First-principles data

- K₃Fe₄Au₃O₆ (C2): r²SCAN cell volume per atom 17.2 Å³/atom
- IrZnGa (Fdd2): r²SCAN cell volume per atom 13.9 Å³/atom